Formula & Symmetry & System & Theory & Remark & Result \\
\hline
ordered Hf$_{0.6}$Zr$_{0.4}$N & No. 71 & - & rev-vdW-DF2 & - & near-Fermi-level density of states (DOS, window half-width ≈ 0.2 eV) 0.290 states/eV per atom \\
NbO$_{6}$Pb$_{2}$Zr & No. 99 & - & PBEsol & - & near-Fermi-level density of states (DOS, window half-width ≈ 0.2 eV) 0.284 states/eV per atom; ΔE (vs. P4/mmm phase) -9.29 meV atom⁻¹ \\
hcp Ru & P63/mmc & -0.75% biaxial strain in the (10-10) plane & PBEsol & - & near-Fermi-level density of states (DOS, window half-width ≈ 0.2 eV) 0.775 states/eV per atom; ⟨v$_{F}$⟩ 6.684 10⁵ m/s; strain energy 3.742 meV atom⁻¹; mean biaxial stress (tension positive) -5.828 GPa \\
AlZr$_{2}$ & No. 140 & - & TPSS & - & near-Fermi-level density of states (DOS, window half-width ≈ 0.2 eV) 1.078 states/eV per atom \\
distrontium rhodate (Sr$_{2}$RhO$_{4}$) & No. 139 & at a pressure of 3 GPa & PBE & - & near-Fermi-level density of states (DOS, window half-width ≈ 0.2 eV) 0.429 states/eV per atom; spin polarisation of the electronic states near the Fermi level -43.38 %; maximum site-projected spin moment 0.651 μ_B \\
GaPbTi$_{6}$ & No. 187 & at a pressure of 4 GPa & PBE & doubtful & near-Fermi-level density of states (DOS, window half-width ≈ 0.2 eV) 0.828 states/eV per atom \\
FeCo2Ni4 & R-3m & - & PBEsol & - & near-Fermi-level density of states (DOS, window half-width ≈ 0.2 eV) 1.092 states/eV per atom; spin polarisation of the electronic states near the Fermi level -67.42 %; maximum site-projected spin moment 2.409 μ_B \\
TiReS₂Se₂ & - & two-dimensional structure & PBEsol & - & near-Fermi-level density of states (DOS, window half-width ≈ 0.2 eV) 0.342 states/eV per atom \\
AgCdCu & No. 74 & (010) plane strained biaxially by -1% & AM05 & - & near-Fermi-level density of states (DOS, window half-width ≈ 0.2 eV) 0.332 states/eV per atom \\
ordered Ba$_{0.5}$Ca$_{0.5}$NbO$_{3}$ & No. 123 & biaxially strained by -4.5% in the (001) plane, cell otherwise fixed & PBEsol & doubtful & near-Fermi-level density of states (DOS, window half-width ≈ 0.2 eV) 0.228 states/eV per atom \\
body-centered cubic silver & - & - & PBEsol & - & near-Fermi-level density of states (DOS, window half-width ≈ 0.2 eV) 0.280 states/eV per atom; ⟨v$_{F}$⟩ 13.80 10⁵ m/s; elastic stiffness constant C$_{11}$ 106.6 GPa; elastic stiffness constant C$_{12}$ 116.7 GPa; elastic stiffness constant C$_{44}$ 67.03 GPa \\
TaMo & R-3m & - & PBEsol & - & near-Fermi-level density of states (DOS, window half-width ≈ 0.2 eV) 0.965 states/eV per atom \\
CoFeNiPd & No. 47 & - & LAK & - & near-Fermi-level density of states (DOS, window half-width ≈ 0.2 eV) 0.388 states/eV per atom; ⟨v$_{F}$⟩ 5.799 10⁵ m/s; spin polarisation of the electronic states near the Fermi level -33.60 %; maximum site-projected spin moment 3.190 μ_B \\
AuInSn$_{2}$ & No. 164 & - & vdW-DF-cx & - & near-Fermi-level density of states (DOS, window half-width ≈ 0.2 eV) 0.367 states/eV per atom; ⟨v$_{F}$⟩ 9.327 10⁵ m/s \\
Fe$_{3}$MnNi$_{2}$Pd$_{2}$ & No. 99 & - & PBE & - & near-Fermi-level density of states (DOS, window half-width ≈ 0.2 eV) 0.780 states/eV per atom; spin polarisation of the electronic states near the Fermi level -59.00 %; maximum site-projected spin moment 3.540 μ_B \\
Ge$_{9}$Pb & No. 44 & - & LDA & - & near-Fermi-level density of states (DOS, window half-width ≈ 0.2 eV) 0.061 states/eV per atom \\